Simulation summary

r2SCAN+rVV10 gives a surface In atom (bonded to 4 O, and to O of the adsorbate; 1.4 Å below the adsorbate-free surface's top heavy atom) beside reacted CO2 (turned into CHO3 (with OH from the slab, on In and Zn)) on amorphous InGaZnO4 with a surface OH density of 6.9 nm⁻² (surface concentration Γ = 0.86 nm⁻²) (remark: one small patch, and a learned potential made the glass; the surface is metastable, as it has a lower form; other products may be lower) a shortest In–O bond length of 2.02 Å, a d_max(In–O) of 2.17 Å and a distance from surface In to the bonded O atom of the adsorbate of 2.14 Å.